Computed values

With PET-OMAD-S (machine-learned potential), we obtain for Mg4S2SeTe [No. 25] a formation enthalpy of -1.19 eV atom⁻¹. With RPA@r2SCAN, we obtain for FLaS [No. 187] a formation enthalpy of -3.31 eV atom⁻¹.